{"compound": "monoclinic HfO2", "space_group": "P21/c", "system": "S on O's site next to W on Hf's site, charge +1, spin 1/2, on the O site with 4 Hf at a mean 2.20 Å, about C1 symmetry, nucleus: Hf with 7 O at 2.03 to 2.25 Å, 3.27 Å from the atom with the most spin, mean of 2 alike", "method": "DFT-HSE06", "remark": "hardly checked against measurements for such a metal; the isotropic part lacks core polarization", "isotropic hyperfine coupling constant of ¹⁷⁷Hf [MHz]": 9.18, "axial part (A∥ − A_iso)/2 of the ¹⁷⁷Hf hyperfine tensor [MHz]": 0.74}